First-principles data

r2SCAN meta-GGA predicts that a Ga atom (bonded to 4 O; 3.82 Å from the defect) at an O vacancy (charge 0; the missing O was bonded to 3 Ga; nearest metals Ga at 1.7 Å, Ga at 1.7 Å, Ga at 2.1 Å, Ga at 3.1 Å and Ga at 3.2 Å) in Ga₂O₃ (amorphous) (remark: such values missed their lab check; a learned potential made the glass; the sign means little, as η is near 1) has a C_Q(⁷¹Ga) of 21.9 MHz and an electric-field-gradient (EFG) asymmetry η of 0.97.